First-principles data

Nb3Ru [Fm-3m], 15 GPa by PBEsol -> lowest ω_opt(Γ) (< 0 if imaginary) 220.6 cm-1
hexagonal Sb2Te by LDA -> lowest ω_opt(Γ) (< 0 if imaginary) 35.18 cm-1